Relaxed structures from a DFT study of Ta on Si's site at the Si core of the Frank partial of vacancy type in SiC (P63mc)

They can include metastable forms and reference structures, such as a clean host or a free molecule. Learned potentials proposed many of the starting structures, and made any amorphous part.

The defect in the perfect supercell (C384Si383Ta, net moment 1 μB), relaxed in r2SCAN:
768
Lattice="15.992 -20.1532 0 15.992 20.1532 0 0 0 12.3107" pbc="T T T"
C 15.978 -18.201 0.015
Si 17.768 -17.634 0
C 17.772 -15.736 0.004
Si 15.988 -15.12 0.005
C 10.659 -13.226 0
C 15.991 -13.228 0.002
C 21.324 -13.227 0.001
Si 14.214 -12.596 0.001
Si 19.546 -12.596 0.001
C 8.884 -10.701 0
C 14.215 -10.701 0.001
C 19.546 -10.702 0.001
Si 10.661 -10.077 0
Si 15.992 -10.078 0.001
Si 21.322 -10.078 0
C 10.663 -8.189 0
C 15.992 -8.189 0
C 21.322 -8.189 0
Si 7.11 -7.559 0
Si 12.44 -7.558 0
Si 17.769 -7.559 0
Si 23.098 -7.558 -0.001
C 7.113 -5.665 0
C 12.441 -5.663 0
C 17.769 -5.664 0
C 23.098 -5.664 -0.001
Si 5.337 -5.043 0
Si 10.665 -5.04 0
Si 15.993 -5.04 0
Si 21.321 -5.04 -0.001
C 5.34 -3.154 0.001
C 10.666 -3.151 0
C 15.993 -3.151 0
C 21.32 -3.151 -0.001
Si 3.564 -2.525 0
Si 8.891 -2.52 0
Si 14.217 -2.52 0
Si 19.544 -2.52 -0.001
C 3.566 -0.628 -0.001
C 8.892 -0.625 0.001
C 14.217 -0.625 0
C 19.542 -0.625 -0.001
Si 5.344 -0.002 0
Si 10.667 -0.001 0
Si 15.992 -0.001 0
Si 21.317 -0.001 -0.001
C 5.337 1.887 0.001
C 10.665 1.888 0
C 15.992 1.888 0
C 21.319 1.888 -0.001
Si 7.113 2.519 0.001
Si 12.441 2.519 0
Si 17.768 2.519 0
Si 23.096 2.519 -0.001
Si 28.424 2.522 -0.001
C 7.11 4.414 0.001
C 12.44 4.414 0
C 17.768 4.414 0
C 23.097 4.414 0
C 28.427 4.417 0.002
Si 5.333 5.038 0.001
Si 10.663 5.038 0
Si 15.992 5.038 0
Si 21.321 5.038 0
Si 26.651 5.039 0
C 10.662 6.927 0
C 15.992 6.927 0
C 21.322 6.926 0
Si 8.885 7.557 0
Si 14.215 7.558 0
Si 19.545 7.557 0
Si 24.875 7.557 0
C 8.884 9.451 0
C 14.215 9.453 0
C 19.546 9.452 0
Si 10.661 10.075 0
Si 15.992 10.076 -0.001
Si 21.324 10.074 0
C 10.66 11.963 -0.001
C 15.992 11.966 -0.001
C 21.326 11.961 0
Si 12.436 12.594 -0.001
Si 17.768 12.598 0
C 17.768 14.498 0
Si 15.992 15.133 -0.001
Ta 15.95 19.995 0.038
Si 13.321 -15.109 1.544
Si 18.659 -15.115 1.541
C 13.322 -13.222 1.54
C 18.658 -13.226 1.541
Si 11.547 -12.593 1.539
Si 16.88 -12.596 1.54
C 11.549 -10.699 1.539
C 16.881 -10.701 1.54
C 22.211 -10.702 1.539
Si 7.997 -10.078 1.539
Si 13.327 -10.077 1.539
Si 18.657 -10.078 1.54
C 7.998 -8.19 1.539
C 13.328 -8.189 1.539
C 18.657 -8.189 1.539
C 23.987 -8.189 1.538
Si 9.775 -7.558 1.539
Si 15.104 -7.558 1.539
Si 20.434 -7.559 1.539
Si 25.763 -7.559 1.538
C 9.777 -5.664 1.539
C 15.105 -5.663 1.539
C 20.433 -5.664 1.538
C 25.762 -5.664 1.538
Si 8.001 -5.041 1.539
Si 13.329 -5.04 1.539
Si 18.657 -5.04 1.538
Si 23.985 -5.04 1.538
C 2.688 -3.167 1.544
C 8.004 -3.152 1.54
C 13.329 -3.151 1.539
C 18.656 -3.151 1.538
C 23.983 -3.151 1.538
C 29.305 -3.163 1.546
Si 6.228 -2.521 1.54
Si 11.554 -2.52 1.539
Si 16.88 -2.52 1.539
Si 22.206 -2.52 1.538
Si 27.527 -2.52 1.542
C 6.231 -0.626 1.541
C 11.554 -0.625 1.539
C 16.88 -0.625 1.538
C 22.203 -0.625 1.538
Si 8.006 -0.001 1.539
Si 13.329 -0.001 1.539
Si 18.655 -0.001 1.538
Si 23.978 -0.001 1.539
C 2.675 1.891 1.542
C 8.002 1.888 1.54
C 13.329 1.888 1.539
C 18.656 1.888 1.538
C 23.983 1.888 1.538
C 29.306 1.893 1.543
Si 4.451 2.523 1.541
Si 9.777 2.519 1.539
Si 15.105 2.519 1.539
Si 20.432 2.519 1.538
Si 25.759 2.52 1.539
C 4.446 4.416 1.541
C 9.775 4.414 1.539
C 15.104 4.414 1.538
C 20.433 4.414 1.538
C 25.762 4.414 1.539
Si 7.998 5.038 1.539
Si 13.328 5.038 1.539
Si 18.657 5.038 1.538
Si 23.985 5.038 1.539
C 7.997 6.926 1.539
C 13.327 6.927 1.538
C 18.657 6.926 1.538
C 23.987 6.926 1.539
Si 6.22 7.557 1.54
Si 11.55 7.557 1.539
Si 16.88 7.558 1.538
Si 22.21 7.557 1.539
C 11.55 9.452 1.538
C 16.881 9.453 1.538
C 22.212 9.451 1.539
Si 7.995 10.075 1.539
Si 13.327 10.076 1.538
Si 18.658 10.076 1.538
C 13.327 11.966 1.538
C 18.658 11.966 1.538
Si 15.104 12.598 1.536
Si 20.438 12.591 1.539
C 15.103 14.498 1.536
C 20.442 14.484 1.539
Si 13.32 15.107 1.541
Si 18.668 15.105 1.541
Si 15.096 -17.62 1.551
C 15.093 -15.724 1.554
C 27.499 -0.624 1.554
Si 2.729 0.005 1.571
Si 29.263 0.007 1.558
Si 16.912 17.611 1.581
C 1.015 -0.682 1.701
C 15.993 -18.263 3.086
Si 17.772 -17.633 3.08
C 17.768 -15.738 3.08
Si 15.989 -15.11 3.084
C 10.659 -13.225 3.078
C 15.993 -13.222 3.082
C 21.324 -13.227 3.079
Si 14.214 -12.594 3.079
Si 19.546 -12.596 3.079
C 8.884 -10.701 3.078
C 14.215 -10.7 3.079
C 19.546 -10.701 3.079
Si 10.661 -10.077 3.078
Si 15.992 -10.078 3.079
Si 21.322 -10.078 3.078
C 10.663 -8.189 3.078
C 15.992 -8.189 3.078
C 21.322 -8.19 3.078
Si 7.11 -7.559 3.078
Si 12.44 -7.558 3.078
Si 17.769 -7.558 3.078
Si 23.098 -7.559 3.077
C 7.113 -5.665 3.079
C 12.441 -5.664 3.078
C 17.769 -5.664 3.077
C 23.097 -5.664 3.077
Si 5.337 -5.042 3.079
Si 10.665 -5.04 3.078
Si 15.993 -5.04 3.078
Si 21.321 -5.04 3.077
Si 26.649 -5.041 3.078
C 5.343 -3.155 3.081
C 10.667 -3.151 3.078
C 15.993 -3.151 3.077
C 21.319 -3.151 3.077
C 26.645 -3.153 3.079
Si 3.572 -2.521 3.084
Si 8.891 -2.52 3.079
Si 14.217 -2.52 3.078
Si 19.543 -2.52 3.077
Si 24.868 -2.52 3.079
C 3.602 -0.627 3.102
C 8.893 -0.625 3.079
C 14.217 -0.625 3.077
C 19.542 -0.625 3.077
C 24.859 -0.625 3.082
C 30.209 -0.626 3.068
Si 0.011 0.005 3.115
Si 5.361 0 3.09
Si 10.668 -0.001 3.078
Si 15.992 -0.001 3.077
Si 21.317 -0.001 3.077
Si 26.629 0.002 3.087
C 5.341 1.889 3.081
C 10.665 1.888 3.078
C 15.992 1.888 3.077
C 21.319 1.888 3.077
C 26.644 1.89 3.081
Si 7.115 2.52 3.079
Si 12.441 2.519 3.078
Si 17.768 2.519 3.077
Si 23.095 2.52 3.077
Si 28.421 2.524 3.081
C 7.111 4.415 3.079
C 12.44 4.414 3.078
C 17.768 4.414 3.077
C 23.097 4.414 3.077
C 28.424 4.417 3.082
Si 5.333 5.038 3.08
Si 10.663 5.038 3.078
Si 15.992 5.038 3.077
Si 21.321 5.038 3.077
Si 26.649 5.04 3.079
C 10.662 6.926 3.078
C 15.992 6.926 3.077
C 21.322 6.926 3.078
Si 8.885 7.557 3.078
Si 14.215 7.557 3.077
Si 19.545 7.558 3.077
Si 24.875 7.558 3.078
C 8.884 9.451 3.078
C 14.215 9.452 3.077
C 19.546 9.452 3.077
Si 10.661 10.075 3.077
Si 15.992 10.076 3.077
Si 21.323 10.075 3.078
C 10.66 11.963 3.077
C 15.992 11.966 3.076
C 21.325 11.963 3.078
Si 12.436 12.592 3.078
Si 17.77 12.594 3.078
C 12.434 14.486 3.079
C 17.771 14.487 3.078
Si 15.991 15.106 3.082
C 15.989 16.989 3.088
Si 14.215 17.63 3.073
Si 15.102 -17.63 4.622
C 15.101 -15.737 4.622
Si 13.324 -15.113 4.619
Si 18.658 -15.116 4.618
C 13.326 -13.225 4.618
C 18.658 -13.227 4.618
Si 11.549 -12.595 4.617
Si 16.881 -12.594 4.619
C 11.55 -10.701 4.617
C 16.881 -10.7 4.618
C 22.211 -10.702 4.617
Si 7.996 -10.078 4.617
Si 13.327 -10.077 4.617
Si 18.658 -10.078 4.618
C 7.998 -8.19 4.617
C 13.328 -8.189 4.617
C 18.657 -8.189 4.617
C 23.987 -8.19 4.616
Si 9.775 -7.558 4.617
Si 15.104 -7.558 4.617
Si 20.434 -7.559 4.616
Si 25.763 -7.559 4.616
C 9.777 -5.664 4.617
C 15.105 -5.664 4.617
C 20.433 -5.664 4.616
C 25.761 -5.665 4.616
Si 8.001 -5.04 4.617
Si 13.329 -5.04 4.617
Si 18.657 -5.04 4.616
Si 23.984 -5.041 4.616
C 2.67 -3.15 4.617
C 8.005 -3.152 4.618
C 13.33 -3.151 4.617
C 18.656 -3.151 4.616
C 23.982 -3.152 4.616
C 29.316 -3.151 4.613
Si 6.23 -2.521 4.619
Si 11.555 -2.52 4.617
Si 16.88 -2.52 4.616
Si 22.206 -2.52 4.616
Si 27.537 -2.52 4.614
C 0.894 -0.626 4.64
C 6.241 -0.626 4.625
C 11.556 -0.625 4.617
C 16.879 -0.625 4.616
C 22.202 -0.625 4.617
C 27.536 -0.624 4.614
Si 2.678 -0.003 4.623
Si 8.011 -0.001 4.621
Si 13.33 -0.001 4.616
Si 18.654 -0.001 4.616
Si 23.976 0 4.618
Si 29.314 0.001 4.614
C 2.669 1.886 4.619
C 8.003 1.888 4.618
C 13.329 1.888 4.617
C 18.655 1.888 4.616
C 23.981 1.889 4.617
C 29.316 1.89 4.616
Si 4.447 2.518 4.618
Si 9.778 2.519 4.617
Si 15.105 2.519 4.616
Si 20.431 2.519 4.616
Si 25.758 2.522 4.618
C 4.444 4.413 4.618
C 9.776 4.414 4.617
C 15.104 4.414 4.616
C 20.432 4.414 4.616
C 25.76 4.416 4.618
Si 7.999 5.038 4.618
Si 13.328 5.038 4.616
Si 18.656 5.038 4.616
Si 23.984 5.039 4.617
C 7.997 6.926 4.617
C 13.327 6.926 4.616
C 18.657 6.927 4.616
C 23.986 6.927 4.617
Si 6.22 7.557 4.618
Si 11.55 7.557 4.617
Si 16.88 7.557 4.616
Si 22.21 7.557 4.617
C 11.549 9.451 4.616
C 16.881 9.452 4.615
C 22.211 9.452 4.617
Si 7.995 10.075 4.617
Si 13.326 10.074 4.616
Si 18.658 10.075 4.616
C 13.325 11.962 4.616
C 18.659 11.963 4.616
Si 15.102 12.592 4.617
Si 20.436 12.595 4.617
C 15.1 14.484 4.617
C 20.437 14.489 4.617
Si 13.324 15.112 4.615
Si 18.66 15.113 4.617
Si 16.883 17.632 4.622
C 15.991 -18.264 6.158
Si 17.77 -17.636 6.157
C 17.769 -15.741 6.157
Si 15.991 -15.115 6.159
C 10.66 -13.226 6.156
C 15.992 -13.226 6.157
C 21.323 -13.228 6.156
Si 14.215 -12.595 6.156
Si 19.546 -12.597 6.157
C 8.885 -10.701 6.155
C 14.215 -10.701 6.156
C 19.546 -10.702 6.156
Si 10.662 -10.078 6.156
Si 15.992 -10.077 6.156
Si 21.322 -10.079 6.156
C 10.663 -8.189 6.156
C 15.992 -8.189 6.156
C 21.322 -8.19 6.155
Si 7.11 -7.558 6.155
Si 12.44 -7.558 6.156
Si 17.769 -7.558 6.156
Si 23.098 -7.559 6.155
C 7.111 -5.664 6.156
C 12.441 -5.664 6.156
C 17.769 -5.664 6.155
C 23.096 -5.665 6.154
Si 5.335 -5.04 6.156
Si 10.665 -5.04 6.156
Si 15.993 -5.04 6.155
Si 21.32 -5.04 6.154
Si 26.65 -5.041 6.153
C 5.337 -3.151 6.156
C 10.668 -3.152 6.156
C 15.993 -3.151 6.155
C 21.318 -3.152 6.154
C 26.649 -3.152 6.152
Si 3.561 -2.52 6.156
Si 8.893 -2.52 6.156
Si 14.217 -2.52 6.155
Si 19.542 -2.52 6.155
Si 24.871 -2.52 6.153
C 3.566 -0.626 6.158
C 8.899 -0.625 6.157
C 14.217 -0.625 6.155
C 19.54 -0.625 6.154
C 24.87 -0.625 6.153
C 30.205 -0.625 6.151
Si 0 0.001 6.157
Si 5.343 -0.002 6.157
Si 10.671 -0.001 6.156
Si 15.992 -0.001 6.155
Si 21.314 -0.001 6.154
Si 26.647 0 6.152
C 5.336 1.887 6.157
C 10.667 1.888 6.156
C 15.992 1.888 6.155
C 21.318 1.888 6.154
C 26.648 1.889 6.154
Si 7.113 2.519 6.156
Si 12.442 2.519 6.156
Si 17.768 2.519 6.155
Si 23.093 2.521 6.154
Si 28.426 2.52 6.155
C 7.11 4.413 6.156
C 12.44 4.414 6.155
C 17.768 4.414 6.155
C 23.096 4.415 6.155
C 28.427 4.415 6.156
Si 5.332 5.036 6.157
Si 10.663 5.037 6.156
Si 15.992 5.038 6.155
Si 21.32 5.038 6.155
Si 26.65 5.039 6.155
C 10.662 6.926 6.155
C 15.992 6.926 6.155
C 21.321 6.926 6.155
Si 8.885 7.557 6.156
Si 14.215 7.557 6.155
Si 19.545 7.557 6.155
Si 24.875 7.558 6.155
C 8.884 9.451 6.155
C 14.215 9.451 6.155
C 19.546 9.452 6.155
Si 10.661 10.074 6.155
Si 15.992 10.074 6.155
Si 21.323 10.075 6.155
C 10.66 11.963 6.154
C 15.992 11.962 6.154
C 21.324 11.964 6.155
Si 12.436 12.593 6.154
Si 17.77 12.594 6.155
C 12.435 14.488 6.153
C 17.77 14.489 6.155
Si 15.991 15.11 6.154
C 15.99 16.997 6.153
Si 14.213 17.632 6.152
Si 15.102 -17.632 7.696
C 15.101 -15.738 7.697
Si 13.324 -15.114 7.695
Si 18.657 -15.117 7.697
C 13.326 -13.226 7.695
C 18.658 -13.228 7.696
Si 11.549 -12.595 7.695
Si 16.881 -12.596 7.696
C 11.55 -10.701 7.695
C 16.881 -10.701 7.695
C 22.211 -10.702 7.695
Si 7.996 -10.078 7.694
Si 13.327 -10.078 7.695
Si 18.657 -10.078 7.695
C 7.998 -8.19 7.694
C 13.328 -8.189 7.695
C 18.657 -8.19 7.695
C 23.987 -8.19 7.694
Si 9.775 -7.558 7.694
Si 15.104 -7.558 7.695
Si 20.433 -7.559 7.694
Si 25.763 -7.56 7.693
C 9.777 -5.664 7.694
C 15.105 -5.664 7.694
C 20.433 -5.664 7.694
C 25.761 -5.665 7.691
Si 8.001 -5.041 7.694
Si 13.329 -5.04 7.695
Si 18.657 -5.04 7.694
Si 23.984 -5.041 7.692
C 2.669 -3.151 7.694
C 8.004 -3.152 7.694
C 13.33 -3.151 7.695
C 18.656 -3.151 7.694
C 23.982 -3.152 7.69
C 29.314 -3.153 7.69
Si 6.23 -2.521 7.693
Si 11.555 -2.52 7.695
Si 16.88 -2.52 7.694
Si 22.205 -2.52 7.692
Si 27.536 -2.521 7.69
C 0.892 -0.629 7.673
C 6.238 -0.626 7.691
C 11.556 -0.625 7.695
C 16.879 -0.625 7.694
C 22.201 -0.625 7.69
C 27.534 -0.625 7.69
Si 2.674 -0.005 7.693
Si 8.009 -0.001 7.693
Si 13.33 -0.001 7.695
Si 18.654 -0.001 7.694
Si 23.975 0 7.688
Si 29.313 -0.001 7.688
C 2.668 1.885 7.696
C 8.002 1.888 7.695
C 13.329 1.888 7.695
C 18.655 1.888 7.694
C 23.981 1.889 7.691
C 29.315 1.888 7.693
Si 4.446 2.517 7.696
Si 9.778 2.519 7.695
Si 15.105 2.519 7.694
Si 20.431 2.519 7.693
Si 25.758 2.522 7.691
C 4.443 4.412 7.696
C 9.775 4.414 7.695
C 15.104 4.414 7.694
C 20.432 4.414 7.694
C 25.76 4.416 7.693
Si 7.998 5.037 7.695
Si 13.328 5.038 7.694
Si 18.656 5.038 7.694
Si 23.985 5.039 7.693
C 7.997 6.926 7.695
C 13.327 6.926 7.694
C 18.657 6.927 7.694
C 23.986 6.927 7.694
Si 6.22 7.556 7.695
Si 11.55 7.557 7.694
Si 16.88 7.557 7.694
Si 22.21 7.557 7.694
C 11.549 9.451 7.694
C 16.88 9.452 7.694
C 22.211 9.451 7.694
Si 7.995 10.075 7.694
Si 13.326 10.074 7.693
Si 18.658 10.075 7.694
C 13.325 11.961 7.692
C 18.658 11.963 7.693
Si 15.102 12.591 7.692
Si 20.436 12.594 7.694
C 15.1 14.483 7.69
C 20.437 14.489 7.694
Si 13.323 15.111 7.691
Si 18.66 15.113 7.694
Si 16.881 17.631 7.686
C 15.993 -18.267 9.233
Si 17.77 -17.636 9.235
C 17.768 -15.741 9.236
Si 15.99 -15.114 9.236
C 10.659 -13.226 9.233
C 15.992 -13.226 9.234
C 21.323 -13.228 9.234
Si 14.214 -12.595 9.234
Si 19.546 -12.597 9.234
C 8.884 -10.701 9.233
C 14.215 -10.701 9.234
C 19.546 -10.702 9.234
Si 10.662 -10.077 9.233
Si 15.992 -10.078 9.234
Si 21.322 -10.078 9.233
C 10.663 -8.189 9.233
C 15.992 -8.189 9.234
C 21.322 -8.19 9.233
Si 7.11 -7.559 9.233
Si 12.44 -7.558 9.233
Si 17.769 -7.559 9.233
Si 23.098 -7.559 9.232
C 7.113 -5.665 9.233
C 12.441 -5.664 9.233
C 17.769 -5.664 9.233
C 23.098 -5.664 9.232
Si 5.337 -5.043 9.233
Si 10.665 -5.04 9.233
Si 15.993 -5.04 9.233
Si 21.321 -5.04 9.232
Si 26.649 -5.042 9.229
C 5.343 -3.155 9.232
C 10.666 -3.151 9.233
C 15.993 -3.151 9.233
C 21.32 -3.151 9.232
C 26.644 -3.154 9.226
Si 3.57 -2.523 9.229
Si 8.891 -2.52 9.233
Si 14.217 -2.52 9.233
Si 19.543 -2.52 9.232
Si 24.867 -2.52 9.228
C 3.591 -0.629 9.217
C 8.893 -0.625 9.233
C 14.217 -0.625 9.233
C 19.542 -0.625 9.232
C 24.855 -0.625 9.223
C 30.205 -0.627 9.23
Si 0.011 0 9.204
Si 5.354 -0.002 9.226
Si 10.668 -0.001 9.233
Si 15.992 -0.001 9.233
Si 21.317 -0.001 9.231
Si 26.625 0.001 9.216
C 5.338 1.887 9.233
C 10.665 1.888 9.233
C 15.992 1.888 9.233
C 21.319 1.888 9.232
C 26.644 1.89 9.227
Si 7.113 2.519 9.233
Si 12.441 2.519 9.233
Si 17.768 2.519 9.233
Si 23.095 2.52 9.231
Si 28.422 2.525 9.228
C 7.11 4.414 9.234
C 12.44 4.414 9.233
C 17.768 4.414 9.233
C 23.097 4.414 9.232
C 28.425 4.417 9.231
Si 5.332 5.037 9.234
Si 10.663 5.037 9.233
Si 15.992 5.038 9.233
Si 21.321 5.038 9.233
Si 26.649 5.039 9.232
C 10.662 6.926 9.233
C 15.992 6.926 9.233
C 21.322 6.926 9.233
Si 8.885 7.557 9.233
Si 14.215 7.557 9.233
Si 19.545 7.557 9.233
Si 24.875 7.558 9.233
C 8.884 9.451 9.233
C 14.215 9.452 9.233
C 19.546 9.452 9.233
Si 10.661 10.074 9.233
Si 15.992 10.076 9.233
Si 21.323 10.075 9.232
C 10.659 11.963 9.232
C 15.991 11.966 9.233
C 21.325 11.962 9.232
Si 12.436 12.592 9.23
Si 17.77 12.593 9.232
C 12.434 14.485 9.228
C 17.77 14.487 9.232
Si 15.99 15.104 9.225
C 15.986 16.984 9.217
Si 14.212 17.628 9.229
C 0.984 -0.689 10.629
C 27.492 -0.625 10.746
Si 2.702 -0.001 10.746
Si 29.253 0.007 10.733
Si 16.913 17.608 10.723
Si 15.103 -17.63 10.771
C 15.095 -15.732 10.77
Si 13.322 -15.112 10.771
Si 18.657 -15.116 10.775
C 13.324 -13.224 10.773
C 18.658 -13.227 10.773
Si 11.548 -12.594 10.772
Si 16.88 -12.597 10.774
C 11.549 -10.7 10.772
C 16.88 -10.702 10.773
C 22.211 -10.702 10.772
Si 7.997 -10.078 10.772
Si 13.327 -10.078 10.773
Si 18.657 -10.078 10.773
C 7.998 -8.19 10.772
C 13.328 -8.189 10.772
C 18.657 -8.19 10.772
C 23.987 -8.189 10.771
Si 9.775 -7.558 10.772
Si 15.104 -7.558 10.772
Si 20.434 -7.559 10.772
Si 25.763 -7.559 10.771
C 9.777 -5.664 10.772
C 15.105 -5.664 10.772
C 20.433 -5.664 10.771
C 25.762 -5.664 10.77
Si 8.001 -5.041 10.772
Si 13.329 -5.04 10.772
Si 18.657 -5.04 10.772
Si 23.985 -5.04 10.77
C 2.688 -3.17 10.768
C 8.003 -3.152 10.772
C 13.329 -3.151 10.772
C 18.656 -3.151 10.771
C 23.983 -3.151 10.769
C 29.303 -3.165 10.758
Si 6.228 -2.522 10.772
Si 11.554 -2.52 10.772
Si 16.88 -2.52 10.772
Si 22.206 -2.52 10.77
Si 27.526 -2.52 10.762
C 6.231 -0.626 10.771
C 11.554 -0.625 10.772
C 16.88 -0.625 10.772
C 22.203 -0.625 10.77
Si 8.005 -0.001 10.772
Si 13.33 -0.001 10.772
Si 18.655 -0.001 10.771
Si 23.978 -0.001 10.768
C 2.67 1.886 10.771
C 8.001 1.888 10.772
C 13.329 1.888 10.772
C 18.656 1.888 10.771
C 23.983 1.888 10.77
C 29.308 1.893 10.766
Si 4.447 2.519 10.773
Si 9.777 2.519 10.772
Si 15.105 2.519 10.772
Si 20.432 2.519 10.771
Si 25.759 2.52 10.769
C 4.444 4.413 10.773
C 9.775 4.414 10.772
C 15.104 4.414 10.772
C 20.433 4.414 10.771
C 25.762 4.414 10.771
Si 7.998 5.037 10.772
Si 13.328 5.038 10.772
Si 18.657 5.038 10.771
Si 23.986 5.038 10.771
C 7.997 6.926 10.772
C 13.327 6.926 10.772
C 18.657 6.926 10.772
C 23.987 6.926 10.772
Si 6.22 7.557 10.773
Si 11.55 7.557 10.772
Si 16.88 7.558 10.772
Si 22.21 7.557 10.771
C 11.55 9.452 10.771
C 16.881 9.453 10.772
C 22.212 9.451 10.771
Si 7.996 10.075 10.772
Si 13.327 10.076 10.771
Si 18.658 10.076 10.772
C 13.327 11.966 10.771
C 18.658 11.966 10.773
Si 15.104 12.598 10.773
Si 20.439 12.591 10.772
C 15.103 14.498 10.773
C 20.442 14.483 10.772
Si 13.318 15.106 10.765
Si 18.668 15.104 10.77
Si 26.65 -5.039 12.309
C 26.647 -3.149 12.308
Si 24.869 -2.519 12.309
C 29.983 -0.678 12.292
C 24.862 -0.625 12.309
Si 26.635 -0.001 12.307
C 26.647 1.888 12.309
C 12.435 14.488 12.309
C 15.995 17.062 12.307
Si 14.162 17.613 12.307
